Calculated properties

We ran r2SCAN+rVV10 on elpasolite Cs2LiLaCl6 (space group Fm-3m) and found that its electron effective mass for density of states calculations is 32 m₀, its effective density of states for electrons at T = 300 K is 4.6e+21 per cm³, its spacing of the two lowest CBs is 0.08 eV, its hole eff. mass is 2.3 m₀, its DOS effective mass m*_DOS (holes) is 8.8 m₀ and its effective valence band density of states (300 K) is 6.6e+20 per cm³.

We ran r2SCAN+rVV10 on Ac2GeAt2 (space group R-3m) and found that its electron effective mass for density of states calculations is 2.8 m₀, its effective density of states for electrons at T = 300 K is 1.2e+20 per cm³, its spacing of the two lowest CBs is 1.91 eV, its hole eff. mass is 0.87 m₀, its DOS effective mass m*_DOS (holes) is 3.9 m₀ and its effective valence band density of states (300 K) is 1.9e+20 per cm³.

We ran r²SCAN on Sr2GaTaO6 (space group Fm-3m) and found that its electron effective mass for density of states calculations is 3.6 m₀, its effective density of states for electrons at T = 300 K is 1.7e+20 per cm³, its spacing of the two lowest CBs is 0.00 eV, its hole eff. mass is 1.9 m₀, its DOS effective mass m*_DOS (holes) is 5.4 m₀ and its effective valence band density of states (300 K) is 3.1e+20 per cm³.

We ran r2SCAN+U on MgFe4(PO4)4 (space group P-1) and found that its electron effective mass for density of states calculations is 17 m₀, its effective density of states for electrons at T = 300 K is 1.8e+21 per cm³, its spacing of the two lowest conduction bands in the spin channel of the CBM is 0.09 eV, its DOS effective mass m*_DOS (holes) is 25 m₀, its effective valence band density of states (300 K) is 3.2e+21 per cm³ and its splitting between the top valence band and the next same-spin band is 0.97 eV.

We ran r²SCAN on SrTa4O11 (space group P6322) and found that its electron effective mass for density of states calculations is 9.4 m₀, its effective density of states for electrons at T = 300 K is 7.2e+20 per cm³, its spacing of the two lowest CBs is 0.00 eV, its hole eff. mass is 3.9 m₀, its DOS effective mass m*_DOS (holes) is 4.4 m₀ and its effective valence band density of states (300 K) is 2.3e+20 per cm³.

We ran r2SCAN+U on brownmillerite-type Ca2MnFeO5 and found that its electron effective mass for density of states calculations is 1.8 m₀, its effective density of states for electrons at T = 300 K is 6.1e+19 per cm³, its spacing of the two lowest conduction bands in the spin channel of the CBM is 0.00 eV, its hole eff. mass is 6.7 m₀, its DOS effective mass m*_DOS (holes) is 6.2 m₀ and its effective valence band density of states (300 K) is 3.8e+20 per cm³.

When Na4AgVCl8 (space group Cmmm) is calculated with r2SCAN+U+rVV10, the electron effective mass for density of states calculations is 10 m₀, the effective density of states for electrons at T = 300 K is 7.9e+20 per cm³, the spacing of the two lowest conduction bands in the spin channel of the CBM is 1.20 eV, the hole eff. mass is 2.5 m₀, the DOS effective mass m*_DOS (holes) is 5.7 m₀ and the effective valence band density of states (300 K) is 3.4e+20 per cm³.

We ran r2SCAN+rVV10 on CaIn2Se4 (space group Cccm) and found that its electron effective mass for density of states calculations is 1.3 m₀, its effective density of states for electrons at T = 300 K is 3.7e+19 per cm³, its spacing of the two lowest CBs is 0.66 eV, its hole eff. mass is 0.68 m₀, its DOS effective mass m*_DOS (holes) is 1.2 m₀ and its effective valence band density of states (300 K) is 3.3e+19 per cm³.

We ran r²SCAN on ordered In0.125Ga0.875N (space group Cm) and found that its electron effective mass for density of states calculations is 0.17 m₀, its effective density of states for electrons at T = 300 K is 1.7e+18 per cm³, its spacing of the two lowest CBs is 2.46 eV, its hole eff. mass is 1.6 m₀, its DOS effective mass m*_DOS (holes) is 2.4 m₀ and its effective valence band density of states (300 K) is 9.3e+19 per cm³.

When CsCl2 (space group I4/mmm) is calculated with r2SCAN+rVV10, the electron effective mass for density of states calculations is 4.8 m₀, the effective density of states for electrons at T = 300 K is 2.7e+20 per cm³, the spacing of the two lowest CBs is 2.45 eV, the hole eff. mass is 1.4 m₀, the DOS effective mass m*_DOS (holes) is 5.5 m₀ and the effective valence band density of states (300 K) is 3.2e+20 per cm³.

When CsSmSe4 (space group P4/nbm) is calculated with r2SCAN+rVV10, the electron effective mass for density of states calculations is 1.8 m₀, the effective density of states for electrons at T = 300 K is 6.1e+19 per cm³, the spacing of the two lowest CBs is 0.37 eV, the hole eff. mass is 0.47 m₀, the DOS effective mass m*_DOS (holes) is 1.1 m₀ and the effective valence band density of states (300 K) is 3e+19 per cm³.

When K3CoO3 (space group P63/m) is calculated with r2SCAN+U, the electron effective mass for density of states calculations is 22 m₀, the effective density of states for electrons at T = 300 K is 2.7e+21 per cm³, the spacing of the two lowest conduction bands in the spin channel of the CBM is 0.00 eV, the absolute energy difference between the majority- and minority-spin conduction band edges is 0.10 eV, the hole eff. mass is 19 m₀ and the DOS effective mass m*_DOS (holes) is 19 m₀.

When CuCrV4O12 (space group C2) is calculated with r2SCAN+U, the electron effective mass for density of states calculations is 6.7 m₀, the effective density of states for electrons at T = 300 K is 4.3e+20 per cm³, the spacing of the two lowest conduction bands in the spin channel of the CBM is 0.01 eV, the absolute energy difference between the majority- and minority-spin conduction band edges is 0.06 eV, the hole eff. mass is 20 m₀ and the DOS effective mass m*_DOS (holes) is 10 m₀.

We ran r²SCAN on SrB2S4 (space group Cccm) and found that its electron effective mass for density of states calculations is 0.62 m₀, its effective density of states for electrons at T = 300 K is 1.2e+19 per cm³, its spacing of the two lowest CBs is 0.87 eV, its hole eff. mass is 0.78 m₀, its DOS effective mass m*_DOS (holes) is 2.9 m₀ and its effective valence band density of states (300 K) is 1.3e+20 per cm³.

We ran r2SCAN+rVV10 on Cs2Rb3Cl5 (space group C2/m) and found that its electron effective mass for density of states calculations is 0.47 m₀, its effective density of states for electrons at T = 300 K is 8e+18 per cm³, its spacing of the two lowest CBs is 1.04 eV, its hole eff. mass is 6.3 m₀, its DOS effective mass m*_DOS (holes) is 6.3 m₀ and its effective valence band density of states (300 K) is 3.9e+20 per cm³.

When KMgVCl6 (space group C2/c) is calculated with r2SCAN+U+rVV10, the electron effective mass for density of states calculations is 6.4 m₀, the effective density of states for electrons at T = 300 K is 4e+20 per cm³, the spacing of the two lowest conduction bands in the spin channel of the CBM is 0.00 eV, the absolute energy difference between the majority- and minority-spin conduction band edges is 1.21 eV, the hole eff. mass is 13 m₀ and the DOS effective mass m*_DOS (holes) is 11 m₀.